DFT results

Formula  Symmetry  System  Method  Remark  Result
HfMnRu₂ intermetallic  No. 123  using the NbMnRu₂ cell parameters  optB86b-vdW  -  density of states within about 0.2 eV of the Fermi energy 0.530 states/eV per atom; mean carrier speed at the Fermi energy 4.355 10⁵ m/s; spin polarization ratio near the Fermi energy 51.31 %; largest atomic spin magnetic moment 3.139 μ_B
PbGe₈C  No. 160  -  DFT (LDA)  doubtful  density of states within about 0.2 eV of the Fermi energy 0.151 states/eV per atom
PtAl₄Si (platinum aluminum silicide)  No. 123  -  WC  -  density of states within about 0.2 eV of the Fermi energy 0.275 states/eV per atom
Sr₆PtAg intermetallic  No. 38  -  DFT (LDA)  -  density of states within about 0.2 eV of the Fermi energy 0.712 states/eV per atom